Compound  Symmetry  Theory  a-axis length [Å]  c [Å]  D_calc [g/cm^3]  ⟨dNN⟩ [Å]
ZnCdSe₂  R3m  DFT (PBE)  4.203  20.76  5.267  2.531